Simulation summary

We ran DFT (PBEsol) on the (11-20) facet of LaZrNi2Ge2 (lanthanum zirconium nickel germanide) [P-3m1] (8.3 Å film) and found that its surface energy σ is 1.75 J m⁻². We ran GAM on HgZnSn2Sb4 [I-4] and found that its elastic stiffness c33 is 47.79 GPa, its elastic stiffness c44 is 23.32 GPa and its Poisson's ratio (Voigt–Reuss–Hill average) is 0.253.